First-principles data

Within HSE06 hybrid DFT, Mo on Si's site in a stack of amorphous SiO2 between Mo(110) electrodes with 1.8 more O per nm² (z = 2.4 Å from the electrode's outer plane, interface 1, 4 O coordination, 8.9×10¹³ cm⁻²) (remark: one site in one model; includes another atom's leaving its site; includes a wider rearrangement of the stack; a hybrid's energy for a metal is a doubtful reference; not checked against measurements) is found to have a formation energy at the electrode's Fermi level (against bcc Mo and Si) of 2.42 eV. Within DFT (PBEsol), interstitial O in a stack of monoclinic HfO2(010) sandwiched between Pt(111) electrodes (distance to the outermost electrode plane 1.9 Å, interface 2, sheet density 9.4×10¹³ cm⁻²) (remark: one site in one model; not checked against measurements) is found to have an E_form (EF = electrode Fermi level, μ referenced to molecular O2) of -2.73 eV.